{"compound": "a free-standing (110) film of 8 cation layers cut from monoclinic (P21/c) Hf0.5Zr0.5O2", "system": "Hf and Zr in alternate planes, with 3 HF taken up on each face per 38 Å² cell", "method": "one-shot HSE06 on r2SCAN+rVV10 orbitals and geometries", "remark": "not checked against measurements", "E_surf (mean of both faces, relative to the crystal and free HF at 0 K) [J/m²]": -0.9, "relative energy ΔE taking the bulk m-phase (P21/c) and isolated HF at 0 K as zero [meV per cation]": -257.1, "bulk energy of the parent phase with respect to monoclinic P21/c bulk [meV per cation]": 0.1, "average adsorption energy E_ads per HF molecule, referenced to the clean slab (negative if favourable) [eV]": -1.833}
{"compound": "antipolar Pbca HfO2 (010) slab in vacuum (6 cation layers)", "system": "indices based on a 10.0 × 5.2 × 5.0 Å unit cell, bare surfaces", "method": "one-shot HSE06 on r2SCAN+rVV10 orbitals and geometries", "remark": "not checked against measurements; it may have no barrier to the lower form; only metastable", "E_surf (mean of both faces) [J/m²]": 1.8, "energy above the bulk monoclinic (P21/c) polymorph [meV per cation]": 517.4}